DFT results

- La8As3NTe4 in R-3m: r2SCAN+rVV10 states at the Fermi level per eV per atom of its element (La 5d) 0.64, states at the Fermi level per eV per atom of its element (La 4f) 0.084, states at the Fermi level per eV per atom of its element (As 4s) 0.002, states at the Fermi level per eV per atom of its element (As 4p) 0.060, states at the Fermi level per eV per atom of its element (N 2p) 0.035, states at the Fermi level per eV per atom of its element (Te 5s) 0.002
- IrOCl3 in No. 136: r2SCAN+rVV10 states at the Fermi level per eV per atom of its element (Ir 5d) 0.84, states at the Fermi level per eV per atom of its element (O 2p) 0.38, states at the Fermi level per eV per atom of its element (Cl 3p) 0.41
- La2Pd6Ge in C2/m: r²SCAN states at the Fermi level per eV per atom of its element (La 5d) 0.55, states at the Fermi level per eV per atom of its element (La 4f) 0.073, states at the Fermi level per eV per atom of its element (Pd 4d) 0.29, states at the Fermi level per eV per atom of its element (Ge 4s) 0.080, states at the Fermi level per eV per atom of its element (Ge 4p) 0.90
- ordered BaIn0.5Al0.5 in No. 38: r²SCAN states at the Fermi level per eV per atom of its element (Ba 5d) 0.79, states at the Fermi level per eV per atom of its element (In 5s) 0.036, states at the Fermi level per eV per atom of its element (In 5p) 0.83, states at the Fermi level per eV per atom of its element (Al 3p) 0.90